First-principles data

We ran ωB97M-V//ωB97X-D3(BJ) on gaseous TiCl3(O2CH) (name: trichloro(formato)titanium) (remark: not checked against measurements) and found that its vertical ionisation energy (VIE) is 11.41 eV, its adiabatic ionization energy (AIE) including structural rearrangement of the cation is 10.61 eV, its vertical electron affinity (VEA) is 2.50 eV, its adiabatic electron affinity Eea is 3.07 eV and its anion vertical detachment energy is 3.54 eV.

We ran ωB97M-V//ωB97X-D3(BJ) on gaseous In(NCO)2 (name: bis(isocyanato)indium) (remark: not checked against measurements) and found that its vertical ionisation energy (VIE) is 9.09 eV, its IP_ad is 8.08 eV, its vertical electron affinity (VEA) is 2.88 eV, its adiabatic electron affinity Eea is 3.55 eV and its anion vertical detachment energy is 4.10 eV.

When gaseous MeC≡CMe (name: 2-butyne) is calculated with PBE0-D3(BJ)//ωB97X-D3(BJ), the vertical ionisation energy (VIE) is 9.44 eV and the IP_ad is 9.11 eV.

When gaseous La(iPrCp) (name: (isopropylcyclopentadienyl)lanthanum) is calculated with r2SCAN-D4//ωB97X-D3(BJ) (remark: not checked against measurements; a ground state's spin is unsure; not a one-electron transition, so may not be a spectrum's first strong band), the vertical ionisation energy (VIE) is 4.83 eV.

We ran PBE0-D3(BJ)//ωB97X-D3(BJ) on gaseous SOF4 (name: thionyl tetrafluoride) (remark: not checked against measurements) and found that its vertical ionisation energy (VIE) is 13.12 eV, its IP_ad is 12.03 eV and its anion vertical detachment energy is 4.54 eV.

When gaseous HfCp2(OMe) (name: bis(cyclopentadienyl)(methoxo)hafnium) is calculated with PBE0-D3(BJ)//ωB97X-D3(BJ) (remark: not checked against measurements), the vertical ionisation energy (VIE) is 5.50 eV and the IP_ad is 5.42 eV.

When gaseous Ta(NMe2)2 (name: bis(dimethylamido)tantalum) is calculated with ωB97M-V//ωB97X-D3(BJ) (remark: not checked against measurements), the vertical ionisation energy (VIE) is 5.95 eV, the adiabatic electron affinity Eea is 0.10 eV and the anion vertical detachment energy is 0.31 eV.

We ran B2GP-PLYP-D3(BJ)//ωB97X-D3(BJ) on gaseous CoClBr (name: bromochlorocobalt) (remark: not checked against measurements) and found that its vertical ionisation energy (VIE) is 10.74 eV, its IP_ad is 10.71 eV, its vertical electron affinity (VEA) is 2.78 eV, its adiabatic electron affinity Eea is 2.81 eV and its anion vertical detachment energy is 2.91 eV.

We ran r2SCAN-D4//ωB97X-D3(BJ) on gaseous CH2FI (name: fluoroiodomethane) (remark: this method's mean absolute error is over its lab check's limit) and found that its vertical ionisation energy (VIE) is 9.71 eV.

We ran B2GP-PLYP-D3(BJ)//ωB97X-D3(BJ) on gaseous SO2H2 (name: dihydridodioxosulfur) and found that its vertical ionisation energy (VIE) is 12.10 eV.

When gaseous CH3CF2CH3 (name: 2,2-difluoropropane) is calculated with B2GP-PLYP-D3(BJ)//ωB97X-D3(BJ), the vertical ionisation energy (VIE) is 12.10 eV and the IP_ad is 11.12 eV.

When gaseous PtMe2(cod) (name: (1,5-cyclooctadiene)dimethylplatinum) is calculated with r2SCAN-D4//ωB97X-D3(BJ) (remark: not checked against measurements), the vertical ionisation energy (VIE) is 7.63 eV and the IP_ad is 7.43 eV.